Crystal; Symmetry; System; Functional; Remark; Work function φ [eV]
antimony telluride (Sb₂Te₃); -; Si incorporated on the Sb sublattice in a sheet, doped with 25% silicon; GGA-PBE; doubtful; 4.82
NbWSe₄; Pmn2₁, #31; two-dimensional crystal, 1-layer; PBE+D3(BJ); -; 5.44
ThB12; Fm-3m; (001) surface, 7.6 Å film; r²SCAN+SOC; -; 4.98
Ti₃N₂ (0001); R3̄c, #167; 9.5 Å thick layer; r²SCAN+rVV10; -; 4.60